Computed values

formula, symmetry, method, result
La₂HfN₂Se₂, "I4/mmm, No. 139", r2SCAN shifted to the HSE06 gap, ordinary refractive index at 589 nm 3.04; refractive index n in the crystallographic c direction at λ = 589 nm 3.18
K₃MnCrO₈, "R3m, No. 160", r2SCAN shifted to the HSE06 gap, ordinary refractive index at 589 nm 2.13; refractive index n in the crystallographic c direction at λ = 589 nm 2.62
Ba2AmB6O12, R-3, r2SCAN shifted to the HSE06 gap, ordinary refractive index at 589 nm 1.83; refractive index n in the crystallographic c direction at λ = 589 nm 1.78
Li₃At₂Cl, "Imm2, No. 44", r2SCAN shifted to the HSE06 gap + SOC, index of refraction for a-polarized light (589 nm) 1.95; refractive index along the b axis at 589 nm 1.95; refractive index n in the crystallographic c direction at λ = 589 nm 1.96
RbPbTaO₄, "P2₁/m, No. 11", r2SCAN shifted to the HSE06 gap, refractive index n for 589 nm light polarised almost normal to the a–b plane 1.79; refractive index along the b axis at 589 nm 1.84; real part of the refractive index at 589 nm with the electric field 10° off the a axis 1.86
Ca₂WN₃, "P1̄, No. 2", r2SCAN shifted to the HSE06 gap, RI at 589 nm (vibration direction 37° from b) 2.63; real part of the refractive index at 589 nm with the electric field 22° off the a axis 2.81; principal refractive index at 589 nm (axis inclined 41° to c) 3.03
calcium manganese diphosphate, "P1̄, No. 2", r2SCAN+U shifted to the HSE06 gap, refractive index nearly perpendicular to (100) at a wavelength of 589 nm 1.68; principal refractive index at 589 nm (axis inclined 4° to c) 1.69; RI at 589 nm (vibration direction 9° from b) 1.70
Ba₂NpZrO₆, "C2/m, No. 12", r2SCAN shifted to the HSE06 gap, refractive index nearly perpendicular to (100) at a wavelength of 589 nm 2.04; RI at 589 nm (vibration direction 3° from b) 2.04; refractive index n in the crystallographic c direction at λ = 589 nm 2.05
Na₄CuAuAs₂, "C2/m, No. 12", r2SCAN shifted to the HSE06 gap, refractive index along c* at a wavelength of 589 nm 1.63; refractive index along the b axis at 589 nm 2.94; index of refraction for a-polarized light (589 nm) 3.95
K₂SrNpTe₄, "P2/m, No. 10", r2SCAN+rVV10 shifted to the HSE06 gap, refractive index n in the crystallographic c direction at λ = 589 nm 2.51; index of refraction for 589 nm light polarized perpendicular to the bc-plane 2.54; refractive index along the b axis at 589 nm 2.83
BaAgTaSe₄, "P2₁/m, No. 11", r2SCAN+rVV10 shifted to the HSE06 gap, refractive index along the b axis at 589 nm 2.84; principal refractive index at 589 nm (axis inclined 31° to c) 2.86; real part of the refractive index at 589 nm with the electric field 46° off the a axis 3.03
PbIn₂Cl₄, "Pbam, No. 55", r2SCAN+rVV10 shifted to the HSE06 gap, index of refraction for a-polarized light (589 nm) 2.27; refractive index along the b axis at 589 nm 2.22; refractive index n in the crystallographic c direction at λ = 589 nm 2.30
Lu₄Zr₃O₁₂, "P1̄, No. 2", r2SCAN shifted to the HSE06 gap, RI at 589 nm (vibration direction 53° from b) 2.02; real part of the refractive index at 589 nm with the electric field 35° off the a axis 2.05; RI at 589 nm (vibration direction 37° from b) 2.06
BaNb2O6, P-31m, r2SCAN shifted to the HSE06 gap, ordinary refractive index at 589 nm 2.08; refractive index n in the crystallographic c direction at λ = 589 nm 1.99
C₃₂H₂₈Cu₂N₄O₁₂, "P1̄, No. 2", r2SCAN+rVV10 shifted to the HSE06 gap, refractive index n for 589 nm light polarised almost normal to the a–b plane 1.61; real part of the refractive index at 589 nm with the electric field 29° off the a axis 1.78; RI at 589 nm (vibration direction 49° from b) 1.81
LiCuMnCl₄, "Imma, No. 74", r2SCAN+U shifted to the HSE06 gap, index of refraction for a-polarized light (589 nm) 1.87; refractive index along the b axis at 589 nm 1.86; refractive index n in the crystallographic c direction at λ = 589 nm 1.87